First-principles data

formula  space group  system  theory  result  measured
BiSbS2  P3m1  -  PET-OMat-S+D3(BJ) (machine-learned potential)  cell volume per atom 26.0 Å³ per atom  -
willemite-II Si3N4  I-43d  +3% uniaxial strain along [001]  HSE06@PBE  theoretical energy band gap 5.43 eV  unstrained Si3N4 (amorphous): band gap = 5.0 eV (approximate value)
YScIn2N4  Cm  +2% biaxial strain in the (100) plane  DFT (PBE)  strain-induced change in total energy 10.98 meV atom⁻¹; mean in-plane stress σ_∥ (positive = tensile) 6.651 GPa  -
Zn2SeTe  P3m1  -1% biaxial strain in the (11-20) plane  PET-MAD-S 1.6 (machine-learned potential)  min. optical phonon freq. at Γ (imag. as negative) 49.46 1/cm  -
RuCoGa2  P4/mmm  at 6 GPa  DFT (PBE)  unit cell dimension a 2.947 Å; lattice parameter c 5.829 Å; density 9.822 g cm⁻³; average nearest-neighbor distance 2.528 Å; average distance from the Co site to its 8 nearest neighbors 2.513 Å  -
cristobalite-like boron phosphate  -  -  SevenNet-0+D3(BJ) (machine-learned potential)  formation energy from the elements -2.36 eV/atom  -
Li5VP2O9  I4/mcm  +1% biaxial strain in the (100) plane  DFT (PBE)  cell volume per atom 10.2 Å³ per atom  -
Mn2Co4GaSi  R-3m  -  MACE-MPA-0 (machine-learned potential)  C44 86.70 GPa; Poisson's ratio (Voigt–Reuss–Hill average) 0.270; longitudinal sound velocity v_l (polycrystalline) 6.306 km/s; S-wave velocity of the polycrystalline material 3.541 km/s; Debye temperature from elastic constants 521.1 K  -
TlFeNbO4  P4322  -  r2SCAN meta-GGA  total magnetic moment per atom 0.57 μ_B/atom  -
Ba2Si3Ge  C2221  -  SevenNet-0 (machine-learned potential)  cell volume per atom 27.0 Å³ per atom  -
LaCo4Ni3O12  Im-3  -  PBE+U  formation energy from the elements -1.48 eV/atom  -
MoSiC2  P3m1  -  DFT (PBE)  formation energy from the elements 0.25 eV/atom  -